rMS-RPBEl run on SrCaCuGa (Amm2) (remark: doubtful: it includes the strain energy of another functional's geometry) finished: formation energy = -0.20 eV/atom